First-principles data

Calculations on an O atom (bonded to 3 Ga; 2.63 Å from the defect) at an O vacancy (charge +2; the missing O was bonded to 3 Ga; nearest metals Ga at 2.1 Å, Ga at 2.1 Å, Ga at 2.2 Å, Ga at 3.1 Å and Ga at 3.1 Å) in Ga2O3 (amorphous) with HSE06 on r2SCAN geometries (remark: such values missed their lab check; a learned potential made the glass) yield a ¹⁷O quadrupole coupling constant (C_Q) of 6.83 MHz.
Calculations on an H atom (neighbours In at 1.99 Å (which has 4 O), In at 2.11 Å (5 O), In at 2.31 Å (5 O); nearest O at 2.57 and 2.57 Å) at an O vacancy holding one H (charge +1; as H on metal; the missing O was bonded to 4 In; nearest metals In at 2.1 Å, In at 2.1 Å, In at 2.4 Å, In at 2.5 Å and Ga at 3.4 Å) in amorphous In-Ga oxide (In:Ga = 2:1) with LAK on r2SCAN geometries (remark: such values missed their lab check, which had only other elements; a learned potential made the glass) yield a NQCC C_Q for ²H of 0.041 MHz and a η (EFG) of 0.37.
With B3LYP-D4/C-PCM, we obtain for the first transition state for wet F⁻ etching of the Si-N bond in Si(NH2)2(OH)-NHSiH3, a cluster model of Si3N4, in water (1 further explicit water, etchant at 1 mol/L, associative path; at this point: Si-F forms) a r(Si–N_leaving) of 1.738 Å, a magnitude of the imaginary frequency ν‡ of 111 cm^-1, a length of the forming Si–F bond of 2.139 Å and an angle between the incoming and leaving groups at the reaction center of 79 deg.
Calculations on an O atom (bonded to 2 Ga and 1 Zn at 1.84 to 1.99 Å) (the lower in coupling of 2 such) in amorphous GaZnO_x (Ga/Zn = 2/1) (defect-free, melt-quenched sample 4) with r2SCAN with semicore states (remark: such values missed their lab check; a learned potential made the glass) yield a ¹⁷O quadrupole coupling constant (C_Q) of 4.19 MHz.
Calculations on an O atom (bonded to 3 Ga; 3.02 Å from the defect) at interstitial H (charge -1; as a hydroxyl; nearest metals Ga at 2.4 Å, Ga at 2.5 Å, Ga at 2.6 Å, Ga at 3.1 Å and Ga at 3.2 Å) in amorphous GaZnO_x (Ga/Zn = 5/1) with r²SCAN (remark: not checked against measurements; a learned potential made the glass; metals trap two of the electrons; includes a lasting rearrangement of the glass; without the cell's charged background, about 0.2 eV higher per unit of positive charge; with the core hole its sign may differ) yield an initial-state contribution to the O 1s binding energy shift from the average over O atoms in the defect-free film of 0.15 eV and a ΔE_B(O 1s, initial state) with respect to the same site in the defect-free cell of -0.36 eV.
With ωB97X-D3(BJ), we obtain for the homogeneous gas reaction InCl3 + SiHCl → In(SiHCl2)Cl2 (bond insertion) an In–Cl distance in the product (broken bond) of 3.69 Å, a Mayer bond order of the broken In-Cl bond in the product of 0.04, a d(In–Si) of the new bond in the product of 2.52 Å, an In–Si Mayer bond order in the product (new bond) of 0.88, a d(Si–Cl) of the new bond in the product of 2.04 Å and a Si–Cl Mayer bond order in the product (new bond) of 1.18.
Calculations on the removal of one surface atom as GaCl(g) on initially clean GaAs(110) with 2.2 adsorbed HCl molecules per nm² (cell area 1.35 nm²) with HSE06//r2SCAN+rVV10 (remark: not checked against measurements; an upper bound) yield a lowest removal energy found among the sites, with any ligands supplied by the surface of 2.53 eV.
With LAK on r2SCAN geometries, we obtain for a Zn atom (bonded to 4 O; 3.26 Å from the defect) at an O vacancy holding one H (charge -1; as H on metal; the missing O was bonded to 2 Ga and 1 Zn; nearest metals Zn at 1.7 Å, Ga at 1.7 Å, Ga at 2.1 Å, Zn at 3.4 Å and Ga at 3.5 Å) in amorphous Ga-Zn oxide (Ga:Zn = 1:1) (remark: such values missed their lab check; a learned potential made the glass; metals trap two of the electrons) a ⁶⁷Zn C_Q of 13.4 MHz.
Calculations on a Zn atom (bonded to 4 O; 3.15 Å from the defect) at interstitial H (charge -1; as H on metal; nearest metals In at 1.8 Å, Zn at 2.6 Å, In at 3.1 Å, Zn at 3.1 Å and Zn at 3.1 Å) in amorphous In-Zn oxide (In:Zn = 1:1) with HSE06 on r2SCAN geometries (remark: such values missed their lab check; a learned potential made the glass; usually not the lowest form at this charge) yield a ⁶⁷Zn C_Q of 22.6 MHz.
Calculations on the gas-phase dissociative electron attachment e⁻ + Hf(OMe)4(NCMe) → Hf(OMe)3(NCMe)⁻ + OCH3 (NCMe: acetonitrile) with B2GP-PLYP-D3(BJ)//ωB97X-D3(BJ) (remark: not checked against measurements) yield a reaction threshold energy from thermochemistry at 0 K of 2.94 eV.
With HSE06 on r2SCAN geometries, we obtain for an O atom (bonded to 1 In and 2 Ga; 2.69 Å from the defect) at interstitial H (charge -1; as H on metal; nearest metals Ga at 1.7 Å, In at 1.8 Å, Zn at 3.0 Å, In at 3.0 Å and Zn at 3.1 Å) in a-InGaZnO (In:Ga:Zn = 2:1:2) (remark: such values missed their lab check; a learned potential made the glass; usually not the lowest form at this charge; includes a lasting rearrangement of the glass) a ¹⁷O quadrupole coupling constant (C_Q) of 5.42 MHz.
With HSE06-D3(BJ)//r2SCAN+rVV10, we obtain for the etch step (*O)2Si(OH)2 + H2O(g) → (*O)Si(OH)3 + *OH (H2O breaking the Si-O back bond; once the site has reacted with 1 H2O) on amorphous SiO2 with 1.4 free OH per nm² (at the Si that starts bonded to O at 1.61, O at 1.62, O at 1.63 and O at 1.63 Å, whose 1.63 Å bond breaks, 1.45 nm² cell) (remark: not checked against measurements; one patch of a glass that a learned potential made; one site of one small amorphous model; the surface is metastable, as it has a lower form) an adsorption energy E_ads before reaction (negative = exothermic) of -0.60 eV, a reaction energy from separated reactants to product of -0.22 eV and a ΔE_r for the best of the sites examined (separated reactants to product) of -0.42 eV.
Calculations on an In atom (with a share of the trapped electrons; neighbours O at 2.07, 2.17 and 2.18 Å; nearest metal In at 2.89 Å; 1.57 Å from the defect) at an O vacancy with one H 2.6 Å away (charge -1; as H on metal; the missing O was bonded to 2 In and 2 Zn; the metals nearest to the vacant site are In at 1.6 Å, In at 1.9 Å, Zn at 2.6 Å, Zn at 2.7 Å and Zn at 2.9 Å) in amorphous In-Ga-Zn oxide (In:Ga:Zn = 5:1:6) with LAK ΔSCF on r2SCAN geometries (remark: not checked against measurements; a learned potential made the glass; it may ionize in a larger cell; metals trap two of the electrons, and in HSE06 such forms are almost never as stable as charge +1; without the cell's charged background, about 0.2 eV higher per unit of positive charge) yield an In 3d binding energy relative to the average for indium in the defect-free film of -0.66 eV.
Calculations on Nb on the Mg site (Nb_{Mg}) in B1 magnesia (charge 0, spin 3/2, about Oh symmetry, nucleus: O with 5 Mg at 2.02 to 2.12 Å and 1 Nb at 2.21 Å, 2.21 Å from the atom with the most spin, mean of 6 alike) with DD-PBE0 on HSE06 geometries yield an isotropic hyperfine parameter a for ¹⁷O of -0.14 MHz, an electron–nuclear dipolar coupling constant T for ¹⁷O (A∥ = A_iso + 2T) of 2.05 MHz, a quadrupolar coupling constant χ of oxygen-17 of -0.64 MHz and a Voronoi atomic spin population ρ of 0.101 electrons.
With HSE, we obtain for a Sc–vacancy defect pair (Sc_{Al}–Vac_{Al}) in θ-aluminium oxide (most stable configuration on the diffusion path) (remark: a rival form or path lies close; not checked against measurements) a lowest eigenvalue of the elastic dipole tensor in charge state -3, with the Fermi level at the VBM (positive for lattice expansion) of -8.8 eV, a middle principal elastic dipole moment at charge -3, Fermi level at VBM (sign convention: positive expands the crystal) of 10.7 eV and a largest principal value of the elastic dipole tensor in charge state -3 with the Fermi level at the VBM (positive for lattice expansion) of 19.5 eV.
Calculations on a surface Sn atom (bonded to 5 O, and to O of the adsorbate; 1.9 Å below the adsorbate-free surface's top heavy atom) beside the adsorbed product of the step OH* + AcOH → OAc* + H2O on hydroxylated rutile SnO2(110), with 4.7 terminal OH and 4.7 bridging OH per nm² (coverage 0.78 per nm²) with PBEsol ΔSCF on r2SCAN+rVV10 geometries (remark: its lab check passed, but had no case like this; its calibration, in a metal, may not carry over; the product may have lower forms) yield a binding energy E_b of the tin 3d5/2 level with respect to the vacuum level of the surface without adsorbates (calibrated to one measured line) of 492.00 eV.